Formula & Case & Method & Remark & Adsorption energy (negative if bound) [eV] \\
\hline
InMe3 adsorbed on GaN(10-10), with one OH on each top Ga and one H on each top N & associative (non-dissociative) adsorption at 1.01 nm⁻² & rev-vdW-DF2//r2SCAN+rVV10 & not checked against measurements; at best metastable, as a reacted form is lower in r2SCAN+rVV10 & -0.82 \\
SiH4 adsorbed on Ir(211) precovered with 1.6 hfac per nm² & 1.82 nm² cell, hfac: hexafluoroacetylacetonate & RPBE//rev-vdW-DF2 & the same calculation in rev-vdW-DF2 missed its lab check on clean surfaces; it may split as it lands & 0.13 \\
ZrCl$_4$ adsorbate on OCH$_3$-modified α-cristobalite SiO$_2$(101) (OCH$_3$: 4.9 nm⁻²) & associative (non-dissociative) adsorption at 0.61 nm⁻² & RPBE-D3//r2SCAN+rVV10 & not checked against measurements; distant slab atoms move, so it may depend on the cell's size & -0.56 \\
chd adsorbed on Rh(111) precovered with 1.3 hfac per nm² & 1.57 nm² cell, chd: 1,3-cyclohexadiene, hfac: hexafluoroacetylacetonate & rev-vdW-DF2 & this method missed its lab check on clean surfaces & -2.63 \\
MoOCl$_3$ on Al/Mo(110) at an Al precoverage of 14.3 atoms/nm² & simulation cell of 1.12 nm² in the surface plane & RPBE//rev-vdW-DF2 & the same calculation in rev-vdW-DF2 missed its lab check on clean surfaces; it may split as it lands & -1.98 \\
O$_2$ on Ru(10$\bar{1}$5) + 1.2 chd/nm² precoverage & 1.69 nm² cell, chd: 1,3-cyclohexadiene & rev-vdW-DF2 & this method missed its lab check on clean surfaces; an adsorbed state may be short-lived; it may split as it lands & -2.73 \\
Si$_2$Cl$_6$ on a-HfO$_2$ with 6.7 F per nm² & associative (non-dissociative) adsorption at 0.84 nm⁻² & HSE06-D3//r2SCAN+rVV10 & not checked against measurements; one small patch, and a learned potential made the glass; the surface is metastable, as it has a lower form; at best metastable, as a reacted form is lower in r2SCAN+rVV10 & -1.22 \\
Ru(acac)2(CO)2 adsorbed on Al-terminated RuAl(100) precovered with 1.9 acac per nm² & 1.61 nm² cell, acac: acetylacetonate & RPBE//rev-vdW-DF2 & the same calculation in rev-vdW-DF2 missed its lab check on clean surfaces; an adsorbed state may be short-lived & -0.25 \\